## interstitial-type H defect near the boundary of non-crystalline Al$_2$O$_3$ on non-crystalline InGaZn$_4$O$_7$, 0.8 Å into the amorphous Al2O3 from interface 1, bonded to 1 O at charge +1, bonded to 1 Ga at charge -1, Fermi level at the VBM of amorphous InGaZn4O7, against H2 molecules
HISS results
remark: one site in one model; includes a wider rearrangement of the stack; not checked against measurements
formation energy (q = -1): 3.84 eV

## O-site N dopant in a-InGaZnO$_4$, at an O site originally bonded to Ga at 1.91 Å, In at 2.14 Å, In at 2.26 Å, In at 2.33 Å, Fermi level at the conduction band minimum, against ½N2 and ½O2
HISS results
remark: a learned potential made the glass; not checked against measurements, and a related check on crystals missed; one site in one model
defect formation energy, q = +1: 6.97 eV
defect formation energy, q = -1: 3.81 eV

## Ru(CH$_3$C(CH$_2$)CC(CH$_2$)CH$_3$) on the Ru(10-11) surface
RPBE//rev-vdW-DF2 results
remark: the same calculation in rev-vdW-DF2 missed its lab check
formation energy, ΔE$_{form}$, using solid Ru, CH$_4$ gas and H$_2$ gas as references: 7.96 eV

## Rh(CO)$_4$* on Rh(111)
r2SCAN+rVV10//rev-vdW-DF2 results
remark: the same calculation in rev-vdW-DF2 missed its lab check; a ligand is bound by another atom than usual; the slab's lower magnetic state isn't used
formation energy relative to Rh(s), CH$_4$(g), H$_2$O(g) and H$_2$(g): 5.14 eV

## SiH$_2$OC(CH$_3$)(CHC(CH$_3$)(O)) on Mo(110)
RPBE//rev-vdW-DF2 results
remark: the same calculation in rev-vdW-DF2 missed its lab check
formation energy (gas-phase reference states: CH$_4$, H$_2$O, SiH$_4$, H$_2$): 4.18 eV

## CH3CH2CH2CH adsorbed on Ni(111)
rev-vdW-DF2 results
remark: this method missed its lab check
formation energy with CH$_4$(g) and H$_2$(g) as reference states: 2.43 eV

## single Cl-for-O substitution in an amorphous oxide with cation composition In:Ga:Zn = 1:1:2, at an O site originally bonded to Ga at 1.90 Å, Zn at 2.08 Å, In at 2.09 Å, Zn at 2.25 Å, Fermi level at the conduction band minimum, against ½Cl2 and ½O2
HISS results
remark: a learned potential made the glass; not checked against measurements; one site in one model; includes a lasting rearrangement of the glass
defect formation energy, q = -1: 2.88 eV

## Co(PF$_3$)$_3$ adsorbed on the Co/Si termination of CoSi$_2$(110)
optB88-vdW//rev-vdW-DF2 results
remark: the same calculation in rev-vdW-DF2 missed its lab check
formation energy relative to Co(s), HF(g), PH$_3$(g) and H$_2$(g): -8.11 eV

## CH$_3$CCHC* on Co(0001)
rev-vdW-DF2 results
remark: this method missed its lab check
formation energy with CH$_4$(g) and H$_2$(g) as reference states: 4.00 eV

## O interstitial in an amorphous Ga-Zn mixed oxide (Ga:Zn = 1:2 by moles of metal), at a site where it rests at charge 0 as a peroxide ion, with O bonded to Ga at 1.95 Å, Zn at 2.07 Å, Zn at 2.25 Å, and O bonded to Zn at 2.07 Å, Zn at 2.09 Å, Fermi level at the conduction band minimum, against ½O2
HISS results
remark: a learned potential made the glass; not checked against measurements, and a related check on crystals missed; one site in one model
defect formation energy, q = 0: 0.86 eV
defect formation energy, q = -2: -3.15 eV

## single F-for-O substitution in an amorphous oxide with cation composition In:Ga:Zn = 4:1:1, at an O site originally bonded to In at 2.13 Å, In at 2.18 Å, In at 2.26 Å, In at 2.32 Å, Fermi level at the conduction band minimum, against ½F2 and ½O2
HSE06 hybrid DFT results
remark: a learned potential made the glass; not checked against measurements; one site in one model; may include the glass's own relaxation
defect formation energy, q = +1: -1.11 eV

## missing O atom near the interface of amorphous HfO$_2$ with amorphous Al$_2$O$_3$, 0.3 Å into the amorphous Al2O3 from interface 2, at a site bonded to 1 Al + 2 Hf, Fermi level at the VBM of amorphous HfO2, against O2 molecules
r2SCAN meta-GGA results
remark: one site in one model; the defect moves or rebonds away from this site; not converged with the cell's size; a lower structure may be missing; not checked against measurements
formation energy (q = +2): -1.53 eV